Computed values

According to PBE+rVV10L, the hafnium niobium nitride HfNb2N3 (space group P-3m1) (in the unit cell of HfZr2N3) has an electronic density of states near the Fermi level (within about 0.2 eV) of 0.479 states/eV per atom.